Formula & Symmetry & Case & Theory & Deepest defect level from the nearest band edge (HSE06) [eV] \\
\hline
monoclinic Ga$_2$O$_3$ & - & Mo-on-Ga substitution (MoGa) & the study of a defect in HSE06 (on r2SCAN's structures) & 1.72 \\
β-V$_2$O$_5$ & P2$_1$/m, No. 11 & interstitial B atom (B$_\text{i}$) & the study of a defect in HSE06 (on r2SCAN+rVV10's structures) & 0.93 \\